otherwise H-covered Ge(110), reaction Si3H8(g) → Si3H7* + H* (dissociative adsorption) at two bonded surface atoms (bare Ge and bare Ge), 1.36 nm² cell by transition-state theory on rev-vdW-DF2//r2SCAN+rVV10 (remark: r2SCAN+rVV10 missed its lab check on barriers; a lower path may exist) => log10 of the reaction rate per free site in s⁻¹ from the gas at 1 Torr and 300 °C -4.2, log10 of the reaction rate per free site in s⁻¹ from the gas at 1 Torr and 400 °C -3.5, log10 of the reaction rate per free site in s⁻¹ from the gas at 1 Torr and 500 °C -3.0, log₁₀ of the first-order rate constant for reaction from the adsorbed state, in s⁻¹, at 300 °C 4.0, log₁₀ of the first-order rate constant for reaction from the adsorbed state, in s⁻¹, at 400 °C 5.2, log₁₀ of the first-order rate constant for reaction from the adsorbed state, in s⁻¹, at 500 °C 6.0
α-cristobalite SiO2(101) with 4.9 × 10¹⁴ NH2 cm⁻², etch step (*O)3Si(NH2) + H2O(g) → (*O)3Si(OH) + NH3(g) (H2O replacing NH2), A_cell = 1.63 nm² by transition-state theory on r2SCAN+rVV10 (remark: this method missed its lab check on barriers; the surface is metastable, as it has a lower form) => log10 of the reaction rate per free site in s⁻¹ from the gas phase at 1 Torr and 25 °C -12.1, log10 of the reaction rate per free site in s⁻¹ from the gas phase at 1 Torr and 250 °C -6.2, log10 of the reaction rate per free site in s⁻¹ from the gas phase at 1 Torr and 600 °C -3.0, base-10 logarithm of the first-order rate constant in s⁻¹ for reaction of the adsorbed reactant at 25 °C -10.6, base-10 logarithm of the first-order rate constant in s⁻¹ for reaction of the adsorbed reactant at 250 °C -1.1, base-10 logarithm of the first-order rate constant in s⁻¹ for reaction of the adsorbed reactant at 600 °C 4.0
H-passivated Si(111), reaction GeH3(g) + H* → GeH4(g) (abstraction by a radical) at a surface Si atom, in-plane supercell area 1.15 nm² by transition-state theory on r2SCAN+rVV10 (remark: this method missed its lab check on barriers; a barrierless path may exist) => log10 of the reaction rate per free site in s⁻¹ from the gas at 1 Torr and 400 °C 4.4, log10 of the reaction rate per free site in s⁻¹ from the gas at 1 Torr and 600 °C 4.3, log10 of the reaction rate per free site in s⁻¹ from the gas at 1 Torr and 800 °C 4.4, log10 of the reaction rate per free site in s⁻¹ from the gas at 1 Torr and 1000 °C 4.4
(0001) face of β-Si3N4 bearing 6.0 NH2 and 6.0 NH per 100 Å², reaction N-Zr(C5H5)(NMe2)2* + N2H4 → N-Zr(C5H5)(NMe2)(NHNH2)* + HNMe2 (co-reactant's ligand exchange; following N-H* + ZrCp(NMe2)3 → N-Zr(C5H5)(NMe2)2* + HNMe2; the grafted Zr is bonded to one NH of the surface), A_cell = 1.50 nm² by transition-state theory on rev-vdW-DF2//r2SCAN+rVV10 (remark: r2SCAN+rVV10 missed its lab check on barriers) => log10 of the reaction rate per free site (s⁻¹) from the gas phase at 1 Torr and 100 °C -2.4, log10 of the reaction rate per free site (s⁻¹) from the gas phase at 1 Torr and 200 °C -1.6, log10 of the reaction rate per free site (s⁻¹) from the gas phase at 1 Torr and 300 °C -1.0, log10 of the reaction rate per free site (s⁻¹) from the gas phase at 1 Torr and 400 °C -0.5, log10 of the first-order rate constant in s⁻¹ for barrier crossing from the adsorbed state at 100 °C 2.4, log10 of the first-order rate constant in s⁻¹ for barrier crossing from the adsorbed state at 200 °C 4.4